{"formula": "tetragonal Nb3F7 (001)", "sg": "I4/mmm", "case": "slab: large", "xc": "the study of adsorption in HSE06+D4 (starting from r2SCAN+rVV10's structures)", "adsorption energy of CO by HSE06+D4 [eV]": -0.74}
{"formula": "Ag2MnTeO6", "sg": "P-31c", "case": "(0001) surface, slab: large", "xc": "the study of adsorption in HSE06+D4 (starting from r2SCAN's structures)", "adsorption energy of CO by HSE06+D4 [eV]": -0.82}
{"formula": "rhombohedral NaScTe2 (10-14)", "sg": "R-3m", "case": "slab: large", "xc": "the study of adsorption in HSE06+D4 (starting from r2SCAN+rVV10's structures)", "adsorption energy of CO by HSE06+D4 [eV]": -0.75}
{"formula": "orthorhombic LiMg4CoF12 (310)", "sg": "P21212", "xc": "the study of adsorption in HSE06+D4 (starting from r2SCAN's structures)", "adsorption energy of CO by HSE06+D4 [eV]": -0.69}
{"formula": "β-gallium(III) selenide (010)", "sg": "Cc", "case": "slab: large", "xc": "the study of adsorption in HSE06+D4 (starting from r2SCAN+rVV10's structures)", "adsorption energy of CO by HSE06+D4 [eV]": -0.50}
{"formula": "monoclinic CuGaSiTe4 (010)", "sg": "Pc", "case": "slab: large", "xc": "the study of adsorption in HSE06+D4 (starting from r2SCAN+rVV10's structures)", "adsorption energy of CO by HSE06+D4 [eV]": -0.07}
{"formula": "perovskite barium hafnium sulfide (100)", "case": "slab: large", "xc": "the study of adsorption in HSE06+D4 (starting from r2SCAN+rVV10's structures)", "adsorption energy of CO by HSE06+D4 [eV]": -0.73}
{"formula": "trigonal AgScZrTiTe6 (0001)", "sg": "P312", "xc": "the study of adsorption in HSE06+D4 (starting from r2SCAN's structures)", "adsorption energy of CO by HSE06+D4 [eV]": -0.67}
{"formula": "tetragonal AgCu2TaTe4 (001)", "sg": "P-42m", "case": "slab: large", "xc": "the study of adsorption in HSE06+D4 (starting from r2SCAN's structures)", "adsorption energy of CO by HSE06+D4 [eV]": -0.80}
{"formula": "Ag2MnWO6", "sg": "P-31c", "case": "(0001) surface, slab: large", "xc": "the study of adsorption in HSE06+D4 (starting from r2SCAN's structures)", "adsorption energy of CO by HSE06+D4 [eV]": -0.78}
{"formula": "monoclinic Na4CuSc2In3ZrS12 (001)", "sg": "P21/m", "xc": "the study of adsorption in HSE06+D4 (starting from r2SCAN+rVV10's structures)", "adsorption energy of CO by HSE06+D4 [eV]": -0.88}
{"formula": "orthorhombic copper iron sulfide (CuFeS2)", "sg": "Pmc21", "case": "(010) surface plane, slab: large", "xc": "the study of adsorption in HSE06+D4 (starting from r2SCAN's structures)", "adsorption energy of CO by HSE06+D4 [eV]": -0.61}
{"formula": "orthorhombic MgCoFeO4 (110)", "sg": "Imma", "xc": "the study of adsorption in HSE06+D4 (starting from r2SCAN's structures)", "adsorption energy of CO by HSE06+D4 [eV]": -1.37, "adsorption energy of H2O by HSE06+D4 [eV]": -1.10, "adsorption energy of CO less that of H2O by HSE06+D4 [eV]": -0.27}
{"formula": "tetragonal BaAgCuSiSe4 (100)", "sg": "I-4", "case": "slab: large", "xc": "the study of adsorption in HSE06+D4 (starting from r2SCAN's structures)", "adsorption energy of CO by HSE06+D4 [eV]": -0.64}
{"formula": "monoclinic Ag2In2Te3S (101)", "sg": "C2", "xc": "the study of adsorption in HSE06+D4 (starting from r2SCAN+rVV10's structures)", "adsorption energy of CO by HSE06+D4 [eV]": -0.32}
{"formula": "NaBaAgSiO4", "sg": "I-4", "case": "(100) surface, slab: large", "xc": "the study of adsorption in HSE06+D4 (starting from r2SCAN's structures)", "adsorption energy of CO by HSE06+D4 [eV]": -0.82}